* Ag1 Br2 Cu1 in R3m: PBE compression modulus 33 GPa
* ordered Hf0.25Zr0.75N in Pm-3m: PET-OMat-S (machine-learned potential) compression modulus 243 GPa
* ScCu2AlO4 in C2/m: PBEsol compression modulus 161 GPa
* ordered MgSn0.5Ge0.5O3 in R3: rigid-ion Morse (force field) compression modulus 165 GPa
* Ba1 Co3 O6 Sr2 in C2: PET-OMat-S (machine-learned potential) compression modulus 86 GPa
* C1 Nb1 Ta1 in P3m1: PBE compression modulus 241 GPa
* Al1 In1 O3 in R3c: MACE-MPA-0 (machine-learned potential) compression modulus 167 GPa
* Ag1 Al1 S1 Se1 in Cc: PBE compression modulus 57 GPa
* AuCuSn2 in P3m1: PET-OMat-S (machine-learned potential) compression modulus 71 GPa
* TiPdSi2 in Pmc21: PET-OMat-S (machine-learned potential) compression modulus 138 GPa
* cubic TaC: BLYP compression modulus 300 GPa [observed: bulk modulus 283 GPa (rock salt, single crystal, from measured single-crystal elastic constants)]
* Mo2 Nb1 in Fmmm: PBEsol compression modulus 250 GPa